Computed values

- TiSiC2 in R3m, -0.8% uniaxial strain along [0001]: r2SCAN+D3(BJ)-ATM m_h* (harmonic average over directions) 1.344 m_e, strain energy E_s 0.817 meV per atom, applied uniaxial stress (σ > 0 for tension) -2.807 GPa
- SrCaZr2O6 in Cmmm: r2SCAN+D3(BJ)-ATM calculated minimum direct band gap 3.920 eV
- Cd2HgF6 in P-3m1, -3% biaxial strain in the (0001) plane: LDA average electron effective mass 0.37 m_e
- Cd5MgS5Se in P3m1, at 0.5 GPa: PBE calculated minimum direct band gap 0.913 eV